Simulation summary

TlMnF3 [Pm-3m], element: Tl
functional: harmonic phonons (r²SCAN, with PBEsol+U's Born charges)
one-dimensional root-mean-square displacement of thallium at 0 K from r2SCAN: 0.0441 Å
one-dimensional root-mean-square displacement of thallium at 298 K from r2SCAN: 0.1432 Å
lowest r2SCAN phonon frequency among zone-center optical and cell-doubling modes: 37 cm^-1